Computed values

HSE06 + one-dimensional multiphonon theory predicts that a substitutional Mo impurity at the Cd site in zinc-blende CdTe (space group F4̄3m, No. 216) (spin magnetic moments of 2 and 3 μB in charge states +2 and +1, respectively) (remark: from an extrapolated curve; such values missed their lab check badly, and real capture can be far faster) has a direct multiphonon hole capture cross-section at 300 K, charge state +1 of 6.9e-16 cm², a direct multiphonon hole capture cross-section at 150 K, charge state +1 of 3.5e-16 cm², a direct multiphonon hole capture cross-section at 450 K, charge state +1 of 8.5e-16 cm², a nonradiative hole capture coefficient at 300 K, direct multiphonon emission, for a centre initially in charge state +1 of 9.1e-09 cm³/s and an apparent activation energy Eσ for hole capture at charge +1, from the cross-section near 300 K of 0.02 eV. r²SCAN + one-dimensional multiphonon theory with HSE06 coupling gives Zn on Ga's site next to a vacancy of Ga in wurtzite GaN (space group P63mc) (net spin 1 μB at charge +1 and 0 μB at charge 0) (remark: the same atoms are lower as another defect; from an extrapolated curve; such values missed their lab check badly, and real capture can be far faster) a direct multiphonon hole capture cross-section at 300 K, charge state 0 of 3.1e-15 cm². DD-r²SCAN + one-dimensional multiphonon theory with HSE06 coupling predicts that an interstitial Fe atom in monoclinic HfO₂ (space group P2₁/c, No. 14) (spin magnetic moments of 2 and 1 μB in charge states 0 and -1, respectively) (remark: a lower electronic state was found; such values missed their lab check badly, and real capture can be far faster) has a σn (direct multiphonon, 300 K, q = 0) of 4.2e-16 cm². HISS + one-dimensional multiphonon theory with HSE06 coupling predicts that a substitutional Tc impurity at the Ti site in tetragonal SrTiO₃ (spin magnetic moments of 2 and 3 μB in charge states +1 and 0, respectively) (remark: depends on the cell's size; may include a distortion of the host itself; other routes probably dominate; such values missed their lab check badly, and real capture can be far faster) has a σn (direct multiphonon, 300 K, q = +1) of 5.4e-18 cm². r²SCAN + one-dimensional multiphonon theory with HSE06 coupling predicts that Pd on In's site in bixbyite In2O3 (space group Ia-3) (on the In site with 6 O neighbours at a mean 2.18 Å, net spin 0 μB at charge +1 and 1 μB at charge 0) (remark: one charge would lose its carrier to a band; the host also self-traps holes; such values missed their lab check badly, and real capture can be far faster) has a direct multiphonon hole capture cross-section at 300 K, charge state 0 of 1e-17 cm². HISS + one-dimensional multiphonon theory with HSE06 coupling gives a substitutional Rh impurity at the Si site in beta-SiC (spin magnetic moments of 0 and 1 μB in charge states +1 and 0, respectively) (remark: the carrier changes its orbital on the way; from an extrapolated curve; such values missed their lab check badly, and real capture can be far faster) a σn (direct multiphonon, 300 K, q = +1) of 9.4e-15 cm². r²SCAN + one-dimensional multiphonon theory with HSE06 coupling gives a substitutional Tc impurity at the Si site in α-quartz SiO₂ (space group P3₂21, No. 154) (spin magnetic moments of 3 and 4 μB in charge states 0 and -1, respectively) (remark: other routes probably dominate; depends on where the coupling is taken; such values missed their lab check badly, and real capture can be far faster) a σn (direct multiphonon, 300 K, q = 0) of 5.4e-19 cm². DD-r²SCAN + one-dimensional multiphonon theory with HSE06 coupling predicts that a substitutional Sc impurity at the Y site in cubic Y₂O₃ (6-fold O-coordinated Y site, mean distance 2.28 Å, total magnetic moment 1 μB for q = +1 and 0 μB for q = 0) (remark: the host also self-traps holes; from an extrapolated curve; such values missed their lab check badly, and real capture can be far faster) has a direct multiphonon hole capture cross-section at 300 K, charge state 0 of 6.2e-15 cm². HSE06 + one-dimensional multiphonon theory gives an O vacancy next to a substitutional In impurity at the Zn site in B4 ZnO (spin magnetic moments of 1 and 0 μB in charge states +2 and +1, respectively) (remark: one charge is never the lowest (negative U); the pair isn't bound at some charges; other routes probably dominate; such values missed their lab check badly, and real capture can be far faster) a σn (direct multiphonon, 300 K, q = +2) of 2.7e-16 cm², a σn (direct multiphonon, 150 K, q = +2) of 3e-17 cm², a σn (direct multiphonon, 450 K, q = +2) of 1.4e-15 cm², a nonradiative electron capture coefficient at 300 K, direct multiphonon emission, for a center initially in charge state +2 of 6.3e-09 cm³/s and a local Arrhenius activation energy of the electron-capture cross-section σn at about 300 K, trap charge +2 before capture of 0.10 eV. DD-r²SCAN + one-dimensional multiphonon theory with HSE06 coupling gives a substitutional Hg impurity at the Mg site in periclase (MgO) (spin magnetic moments of 1 and 0 μB in charge states +1 and 0, respectively) (remark: other routes probably dominate; such values missed their lab check badly, and real capture can be far faster) a direct multiphonon hole capture cross-section at 300 K, charge state 0 of 1.4e-19 cm². HSE06 + one-dimensional multiphonon theory gives an interstitial F atom next to substitutional Pt in diamond cubic Si (net magnetization 1 μB (q = 0), 0 μB (q = -1), metastable geometry for q = -1) (remark: from an extrapolated curve; such values missed their lab check badly, and real capture can be far faster) a σn (direct multiphonon, 300 K, q = 0) of 1.8e-15 cm², a σn (direct multiphonon, 150 K, q = 0) of 3.2e-15 cm², a σn (direct multiphonon, 450 K, q = 0) of 1.3e-15 cm², a nonradiative electron capture coefficient at 300 K, direct multiphonon emission, for a center initially in charge state 0 of 3.8e-08 cm³/s and a local Arrhenius activation energy of the electron-capture cross-section σn at about 300 K, trap charge 0 before capture of -0.02 eV. DD-r²SCAN + one-dimensional multiphonon theory with HSE06 coupling gives a substitutional Rh impurity at the Ga site in zinc-blende GaP (space group F4̄3m, No. 216) (net magnetization 2 μB (q = 0), 3 μB (q = -1), metastable geometry for q = 0) (remark: from an extrapolated curve; other routes probably dominate; such values missed their lab check badly, and real capture can be far faster) a direct multiphonon hole capture cross-section at 300 K, charge state -1 of 1.5e-23 cm². HSE06 + one-dimensional multiphonon theory predicts that Na on Ga's site in β-Ga2O3 (space group C2/m) (on the Ga site with 6 O neighbours at a mean 2.00 Å, net spin 1 μB at charge +1 and 0 μB at charge 0) (remark: the carrier changes its orbital on the way; the host also self-traps holes; from an extrapolated curve; near or past the s-wave limit, so it only shows fast capture; such values missed their lab check badly, and real capture can be far faster) has a direct multiphonon hole capture cross-section at 300 K, charge state 0 of 2e-14 cm², a direct multiphonon hole capture cross-section at 150 K, charge state 0 of 3.1e-14 cm², a direct multiphonon hole capture cross-section at 450 K, charge state 0 of 1.4e-14 cm², a nonradiative hole capture coefficient at 300 K, direct multiphonon emission, for a centre initially in charge state 0 of 1.2e-07 cm³/s and an apparent activation energy Eσ for hole capture at charge 0, from the cross-section near 300 K of -0.02 eV. r²SCAN + one-dimensional multiphonon theory with HSE06 coupling gives Mo on Al's site in alpha-Al2O3 (space group R-3c) (net spin 2 μB at charge +1 and 3 μB at charge 0) (remark: other routes probably dominate; such values missed their lab check badly, and real capture can be far faster) a direct multiphonon hole capture cross-section at 300 K, charge state 0 of 5.3e-20 cm². DD-r²SCAN + one-dimensional multiphonon theory with HSE06 coupling predicts that an Al vacancy next to a substitutional Ga impurity at the Al site in wurtzite AlN (space group P6₃mc, No. 186) (spin magnetic moments of 2 and 1 μB in charge states -1 and -2, respectively) (remark: from an extrapolated curve; other routes probably dominate; such values missed their lab check badly, and real capture can be far faster) has a direct multiphonon hole capture cross-section at 300 K, charge state -2 of 9.5e-24 cm². DD-r²SCAN + one-dimensional multiphonon theory with HSE06 coupling gives In on P's site in zinc-blende InP (space group F-43m) (net spin 0 μB at charge +4 and 1 μB at charge +3) (remark: one charge is never the lowest (negative U); the carrier changes its orbital on the way; one vibration describes it poorly; from an extrapolated curve; other routes probably dominate; such values missed their lab check badly, and real capture can be far faster) a σn (direct multiphonon, 300 K, q = +4) of 6.2e-22 cm². HSE06 + one-dimensional multiphonon theory predicts that a substitutional Bi impurity at the Zr site in monoclinic ZrO₂ (spin magnetic moments of 0 and 1 μB in charge states +1 and 0, respectively) (remark: one charge is never the lowest (negative U); the host also self-traps holes; other routes probably dominate; depends on where the coupling is taken; such values missed their lab check badly, and real capture can be far faster) has a direct multiphonon hole capture cross-section at 300 K, charge state 0 of 6.7e-20 cm², a direct multiphonon hole capture cross-section at 150 K, charge state 0 of 4.6e-20 cm², a direct multiphonon hole capture cross-section at 450 K, charge state 0 of 1.4e-19 cm², a nonradiative hole capture coefficient at 300 K, direct multiphonon emission, for a centre initially in charge state 0 of 4.3e-13 cm³/s and an apparent activation energy Eσ for hole capture at charge 0, from the cross-section near 300 K of 0.04 eV. HSE06 + one-dimensional multiphonon theory gives F on O's site next to interstitial H in HfZrO4 (space group Pc) (on the O site with 1 Hf + 2 Zr neighbours at a mean 2.11 Å, net spin 1 μB at charge +1 and 0 μB at charge 0, in a metastable form at charge 0) (remark: one charge is never the lowest (negative U); from an extrapolated curve; other routes probably dominate; such values missed their lab check badly, and real capture can be far faster) a σn (direct multiphonon, 300 K, q = +1) of 2.2e-15 cm², a σn (direct multiphonon, 150 K, q = +1) of 3.6e-16 cm², a σn (direct multiphonon, 450 K, q = +1) of 4.4e-15 cm², a nonradiative electron capture coefficient at 300 K, direct multiphonon emission, for a center initially in charge state +1 of 1.9e-08 cm³/s and a local Arrhenius activation energy of the electron-capture cross-section σn at about 300 K, trap charge +1 before capture of 0.05 eV. HISS + one-dimensional multiphonon theory with HSE06 coupling gives a substitutional Cr impurity at the B site in cubic BAs (space group F4̄3m, No. 216) (spin magnetic moments of 2 and 3 μB in charge states +1 and 0, respectively) (remark: may be a broken-symmetry spin state; from an extrapolated curve; such values missed their lab check badly, and real capture can be far faster) a direct multiphonon hole capture cross-section at 300 K, charge state 0 of 1.4e-14 cm². HISS + one-dimensional multiphonon theory with HSE06 coupling predicts that an O self-interstitial next to a substitutional W impurity at the In site in InGaZnO₄ (space group P2/m, No. 10) (cation-ordered model, 6-fold O-coordinated In site, mean neighbour distance 2.19 Å, spin moment 1 μB at charge +2 and 0 μB at charge +1, higher-energy local minimum at charge +1) (remark: one charge is never the lowest (negative U); from an extrapolated curve; other routes probably dominate; such values missed their lab check badly, and real capture can be far faster) has a direct multiphonon hole capture cross-section at 300 K, charge state +1 of 1.2e-19 cm². HSE06 + one-dimensional multiphonon theory gives a substitutional Sn impurity at the Zn site in zinc-blende ZnSe (spin magnetic moments of 1 and 0 μB in charge states +1 and 0, respectively) (remark: other routes probably dominate; such values missed their lab check badly, and real capture can be far faster) a σn (direct multiphonon, 300 K, q = +1) of 4.2e-15 cm², a σn (direct multiphonon, 150 K, q = +1) of 4.5e-16 cm², a σn (direct multiphonon, 450 K, q = +1) of 1.2e-14 cm², a nonradiative electron capture coefficient at 300 K, direct multiphonon emission, for a center initially in charge state +1 of 1.3e-07 cm³/s and a local Arrhenius activation energy of the electron-capture cross-section σn at about 300 K, trap charge +1 before capture of 0.08 eV. r²SCAN + one-dimensional multiphonon theory with HSE06 coupling gives a substitutional Co impurity at the Ti site in anatase TiO₂ (net magnetization 3 μB (q = +2), 2 μB (q = +1), metastable geometry for q = +2) (remark: the same atoms are lower as another defect; the host also self-traps holes; from an extrapolated curve; such values missed their lab check badly, and real capture can be far faster) a direct multiphonon hole capture cross-section at 300 K, charge state +1 of 1.2e-17 cm². r²SCAN + one-dimensional multiphonon theory with HSE06 coupling predicts that a substitutional Fe impurity at the Ge site in rutile GeO₂ (net magnetization 4 μB (q = 0), 5 μB (q = -1), metastable geometry for q = 0) (remark: a lower electronic state was found; other routes probably dominate; such values missed their lab check badly, and real capture can be far faster) has a σn (direct multiphonon, 300 K, q = 0) of 8.8e-22 cm² and a direct multiphonon hole capture cross-section at 300 K, charge state -1 of 3.4e-21 cm². HISS + one-dimensional multiphonon theory with HSE06 coupling predicts that an O-on-N antisite in sinoite (Si₂N₂O) (spin magnetic moments of 1 and 0 μB in charge states -2 and -3, respectively) (remark: one charge is never the lowest (negative U); one vibration describes it poorly; the repulsion is overstated; such values missed their lab check badly, and real capture can be far faster) has a σn (direct multiphonon, 300 K, q = -2) of 2e-24 cm².